Calculated properties

[DFT-r2SCAN] Ta6AlSb in Pm-3, (221) surface: work function φ = 3.93 eV
[DFT-r2SCAN] La2TiN3 in C2/c, (021) surface: E_surf = 1.07 J/m²